Simulation summary

We ran r²SCAN on Zr interstitial migration in sinoite (Si2N2O) (path: the lowest for long-range travel along one line, charge +2) (remark: the supercell may bias an open shell's anisotropy; not checked against measurements) and found that its lowest principal value of the elastic dipole difference, saddle point minus orientation-averaged ground state (positive = expansive) is -2.5 eV, its intermediate principal component of the activation elastic dipole, saddle point minus orientation-averaged ground state (positive if it expands the crystal) is 3.0 eV and its maximum eigenvalue of the elastic dipole difference P_saddle − ⟨P_gs⟩, with ⟨ ⟩ the average over orientations (positive = expansive) is 7.8 eV.
When diffusion of the Re(Au)-V(Au) complex in Au (path: the lowest for long-range travel) is calculated with r²SCAN (remark: the same calculation in PBEsol missed its lab check), the lowest principal value of the elastic dipole difference, saddle point minus orientation-averaged ground state (positive = expansive) is 2.2 eV, the intermediate principal component of the activation elastic dipole, saddle point minus orientation-averaged ground state (positive if it expands the crystal) is 3.0 eV and the maximum eigenvalue of the elastic dipole difference P_saddle − ⟨P_gs⟩, with ⟨ ⟩ the average over orientations (positive = expansive) is 9.1 eV.
When Be migration by the interstitial mechanism in zinc-blende GaP (F-43m) (path: the lowest for long-range travel, charge +2) is calculated with PBEsol (remark: not checked against measurements), the lowest principal value of the elastic dipole difference, saddle point minus orientation-averaged ground state (positive = expansive) is -2.2 eV, the intermediate principal component of the activation elastic dipole, saddle point minus orientation-averaged ground state (positive if it expands the crystal) is -2.0 eV and the maximum eigenvalue of the elastic dipole difference P_saddle − ⟨P_gs⟩, with ⟨ ⟩ the average over orientations (positive = expansive) is 1.9 eV.
We ran HSE06 on Mn interstitial migration in rhombohedral LaAlO3 (#167) (path: the lowest for long-range travel along one line, charge 0) (remark: rough, as the host's stress is far from linear; a rival form or path lies close; the supercell may bias an open shell's anisotropy; not checked against measurements) and found that its lowest principal value of the elastic dipole difference, saddle point minus orientation-averaged ground state (positive = expansive) is -7.2 eV, its intermediate principal component of the activation elastic dipole, saddle point minus orientation-averaged ground state (positive if it expands the crystal) is -1.3 eV and its maximum eigenvalue of the elastic dipole difference P_saddle − ⟨P_gs⟩, with ⟨ ⟩ the average over orientations (positive = expansive) is 23.4 eV.
We ran r²SCAN on Zr migration by the vacancy mechanism in cubic Y2O3 (Ia-3) (path: the lowest for long-range travel, on Y's site, paired with a vacancy of Y, charge -2) (remark: a rival form or path lies close; not checked against measurements) and found that its lowest principal value of the elastic dipole difference, saddle point minus orientation-averaged ground state (positive = expansive) is -5.5 eV, its intermediate principal component of the activation elastic dipole, saddle point minus orientation-averaged ground state (positive if it expands the crystal) is 5.3 eV and its maximum eigenvalue of the elastic dipole difference P_saddle − ⟨P_gs⟩, with ⟨ ⟩ the average over orientations (positive = expansive) is 15.5 eV.
When Fe interstitial migration in tetragonal GeO2 (path: the lowest for long-range travel along one line, charge +2) is calculated with PBEsol (remark: a change of spin could lower the barrier; the supercell may bias an open shell's anisotropy; not checked against measurements), the lowest principal value of the elastic dipole difference, saddle point minus orientation-averaged ground state (positive = expansive) is 0.8 eV, the intermediate principal component of the activation elastic dipole, saddle point minus orientation-averaged ground state (positive if it expands the crystal) is 4.4 eV and the maximum eigenvalue of the elastic dipole difference P_saddle − ⟨P_gs⟩, with ⟨ ⟩ the average over orientations (positive = expansive) is 4.4 eV.
When C interstitial migration in zircon (ZrSiO4) (path: the lowest for long-range travel along one line, charge -2) is calculated with r²SCAN (remark: a rival form or path lies close; not checked against measurements), the lowest principal value of the elastic dipole difference, saddle point minus orientation-averaged ground state (positive = expansive) is -22.7 eV, the intermediate principal component of the activation elastic dipole, saddle point minus orientation-averaged ground state (positive if it expands the crystal) is -8.5 eV and the maximum eigenvalue of the elastic dipole difference P_saddle − ⟨P_gs⟩, with ⟨ ⟩ the average over orientations (positive = expansive) is -1.2 eV.
We ran HSE06 on Pt interstitial migration in anatase (TiO2) (path: the lowest for long-range travel, charge +2) (remark: not checked against measurements) and found that its lowest principal value of the elastic dipole difference, saddle point minus orientation-averaged ground state (positive = expansive) is -2.5 eV, its intermediate principal component of the activation elastic dipole, saddle point minus orientation-averaged ground state (positive if it expands the crystal) is 4.6 eV and its maximum eigenvalue of the elastic dipole difference P_saddle − ⟨P_gs⟩, with ⟨ ⟩ the average over orientations (positive = expansive) is 11.5 eV.